We ran PBE+D3(BJ) on Bi2Sb2As3Br3 (Cm, No. 8) (uniaxial [010] strain of -1.2%) and found that its volume is 28 Å³/atom.

We ran PET-OMAD-S (machine-learned potential) on Y4Pd4GaBi (P4/m, No. 83) and found that its bulk modulus is 87 GPa.